DFT results

the largely disordered BaZr/a-ZrO$_{2}$ interface, interfacial oxygen 7 nm⁻² was studied in DFT-r2SCAN (remark: a learned potential made the glass), where its electrode work function (WF) after interface cleavage equals 2.678 eV.

Within DFT-r2SCAN, the largely disordered Mo$_{3}$La/a-ZrO$_{2}$ interface, interfacial oxygen 7 nm⁻² (remark: a learned potential made the glass) is found to have an electrode work function (WF) after interface cleavage of 2.915 eV.

the largely disordered AuZn/a-ZrO$_{2}$ interface, interfacial oxygen 4.5 nm⁻² was studied in DFT-r2SCAN (remark: a learned potential made the glass), where its electrode work function (WF) after interface cleavage equals 5.637 eV.

crystalline Ag3Ni on amorphous ZrO2 with 4.5 O/nm² between them was studied in DFT-r2SCAN (remark: a learned potential made the glass), where its electrode work function (WF) after interface cleavage equals 5.488 eV and its ideal work of separation with unrelaxed surfaces equals 2.523 J/m^2.

Within DFT-r2SCAN, CuNi on amorphous ZrO2 (remark: a learned potential made the glass) is found to have an electrode work function (WF) after interface cleavage of 4.465 eV and an ideal work of separation with unrelaxed surfaces of 1.570 J/m^2.

crystalline Hf3Nb on amorphous HfO2 was studied in DFT-r2SCAN (remark: a learned potential made the glass), where its electrode work function (WF) after interface cleavage equals 3.979 eV and its ideal work of separation with unrelaxed surfaces equals 3.965 J/m^2.

Within DFT-r2SCAN, Au3Ta on amorphous Al2O3 (remark: a learned potential made the glass) is found to have an electrode work function (WF) after interface cleavage of 4.676 eV and an ideal work of separation with unrelaxed surfaces of 0.788 J/m^2.

Within DFT-r2SCAN, the CuIr/a-ZrO$_{2}$ interface (remark: a learned potential made the glass) is found to have an electrode work function (WF) after interface cleavage of 4.385 eV and an ideal work of separation with unrelaxed surfaces of 1.670 J/m^2.